Computed values

Hg2SO4 in P2/c, #13, -1.6% uniaxial strain along [010] by DFT (LDA) → computed smallest direct gap 2.429 eV
ScRbS2 in P63/mmc, #194 by WC → mean electron mass 0.67 m_e
MnTlF3 in Pm-3m, #221 by DFT-r2SCAN → density 6.941 g/cm³, mean distance to the nearest neighbour 2.290 Å, lattice constant a 4.230 Å, mean distance from the F site to its 2 nearest neighbours 2.115 Å; vs measured: density = 6.79 g/cm³ (cubic perovskite), a = 4.238 Å (cubic perovskite, 60 K)
SbAuF6 in R-3 by DFT-PBEsol → energy of formation -1.8 eV/atom
TeAsI in P21/m, #11 by rev-vdW-DF2 → volume 33 Å³/atom
SnNa2Cl4 in Cmmm, #65 by DFT-PBEsol → lowest optical phonon at the zone centre (negative if imaginary) 46.57 cm⁻¹
Ta2MoAl8Ni in P3m1 by DFT-PBEsol → density of states within about 0.4 eV of the Fermi level 0.329 states/eV per atom
V2MnBaK2O8 in P-3m1, #164, -1% biaxial strain in the (11-20) plane by PBEsol+DMFT → largest lasting moment of a d shell in the paramagnet 4.759 μB, largest instantaneous moment of a d shell 4.785 μB
Ta5C3P2 in R-3m, #166, +1.5% uniaxial strain along [0001] by PET-OMat-S (machine-learned potential) → energy relative to the unstrained cell 1.286 meV/atom, uniaxial stress, positive in tension 1.887 GPa
CoIrZr2 in P4/mmm, #123 by PET-OMat-S (machine-learned potential) → bulk modulus 169 GPa
La2Ni2O5 in C2/c by DFT-PBEsol (remark: doubtful) → volume 12 Å³/atom
Mn2NbTe6 in C2/m, #12, +1.6% biaxial strain in the (010) plane, other dimensions held by DFT-HSE06 → density of states within about 0.2 eV of the Fermi level 0.373 states/eV per atom, spin polarisation near the Fermi level 68.94 %, largest spin moment on one atom 4.016 μB
MgCd2SSe2 in P-3m1, #164 by DFT (LDA) → volume 20 Å³/atom
TiTaNbMo6 in P312, -0.75% biaxial strain in the (0001) plane by DFT-PBEsol → volume 16 Å³/atom
AgInO in Cmme, #67, at 2.5 GPa by DFT (LDA) → volume 16 Å³/atom
Mo3Si5Ge in C2 by DFT-r2SCAN → shear modulus (Hill average) 156.1 GPa, Young's modulus (Hill average) 376.5 GPa, Poisson's ratio (Hill average) 0.206, longitudinal speed of sound in a polycrystal 7.870 km/s, transverse speed of sound in a polycrystal 4.790 km/s, elastic Debye temperature 660.3 K
KGdS2 in R-3m, #166 by DFT-HSE06 → largest spin moment on one atom 6.863 μB
HgO in R3m, #160 by AK13 → reflectance at 589 nm 19.41 %, refractive index at 589 nm 2.211, extinction coefficient at 589 nm 0.815, refractive index at 193 nm 1.361, extinction coefficient at 193 nm 0.660; vs measured: HgO (phase not stated): refractive index = 2.37 (at 589 nm, lower of two listed values)
TiTaNbN3 in P3m1, at 9 GPa by LAK → density of states within about 0.2 eV of the Fermi level 0.428 states/eV per atom
Mn6SiGeC2 in I-42m, +3% biaxial strain in the (001) plane, other dimensions held by r²SCAN+rVV10 → net moment 1.5 μB/atom
MgAt2 in P-3m1, #164 by DFT (LDA) → mean electron mass 0.14 m_e
PdIrSrO6 in P312, #149 by PET-OMat-S (machine-learned potential) → lowest optical phonon at the zone centre (negative if imaginary) 115.4 cm⁻¹
Sc5RbTe8 in C2/m, #12, +2% uniaxial strain along [100] by DFT-r2SCAN → energy relative to the unstrained cell 1.729 meV/atom, uniaxial stress, positive in tension 0.894 GPa
PtSrH4 in Immm, #71, +3.38% shear strain between [001] and [100] by DFT-r2SCAN → computed smallest direct gap 2.323 eV